First-principles data

[r2SCAN+rVV10] otherwise clean Si(001)-2×1 at ε∥ = +3.0%, reaction SiH2Cl* → SiHCl* + H* (decomposition of an adsorbed fragment; the group's H moves to a surface Si atom that is three or more bonds from its site, and its Si atom bonds to a surface Si atom that is two bonds from its site) at the two atoms of one dimer (Si-SiH2Cl and Si-Cl), 2.51 nm² cell (remark: a bare dimer is flat rather than buckled in some state; on this stretched face a flat dimer may be lower): d(H–Si) at the TS (bond formed) = 1.87 angstrom, d(Si–Si) at the TS (bond formed) = 2.80 angstrom, d(Si–H) at the TS (bond cleaved) = 1.82 angstrom, lower bound on the imaginary mode frequency at the first-order saddle point = 960 1/cm